- monoclinic Cd1 Pb2 Sn1 Te4 (space group P2/m, monoclinic): PBEsol density 7.762 g/cm³, mean distance to the nearest neighbour 3.092 Å, lattice constant a 7.650 Å, lattice constant b 4.441 Å, lattice constant c 7.722 Å, β of the conventional cell 109.5 °